Q: What does PET-MAD-S 1.6 (machine-learned potential) give for CsLiHgS2 (No. 119)?
A: The cell volume per atom is 26.1 A^3/atom.